Calculated properties

B3LYP-D4/C-PCM with no outer waters gives [Ca(C3H2O4)(H2O)7] (solvent: water) (square antiprismatic, singlet, ligand bound by 1 carboxyl O; ligand, in any protonation state: malonate) a bond length from Ca to the ligand's carboxyl O of 2.377 Å, a shortest bond length from Ca to water of 2.479 Å and a longest bond length from Ca to water of 2.522 Å.